{"formula": "GdAlO3 perovskite", "sg": "Pnma", "xc": "Meep, on r2SCAN with the gap of HSE06", "wire-grid polarisation extinction ratio for 193 nm light [dB]": 0.4, "wire grid polarizer transmission (193 nm) [%]": 96}